First-principles data

* La2AlGaO6 (R-3): MACE-MPA-0 (machine-learned potential) (remark: doubtful: the cell is unstable against strain in DFT) bulk modulus B0 180 GPa
* ScIr2Ga4 (R-3m): SevenNet-0 (machine-learned potential) bulk modulus B0 140 GPa
* Cu2ZnBr4 (P-42m): HISS bulk modulus B0 24 GPa
* Ba2BiNbO6 (C2/m): PBEsol bulk modulus B0 132 GPa
* Ti2RhZn (Fm-3m): PBEsol bulk modulus B0 164 GPa
* AgSbAsF12 (P1): rVV10 bulk modulus B0 20 GPa
* MnNi7 (Fm-3m): SevenNet-0 (machine-learned potential) bulk modulus B0 209 GPa
* CdZn3SeS2Te (Cm): Stillinger-Weber (force field) bulk modulus B0 77 GPa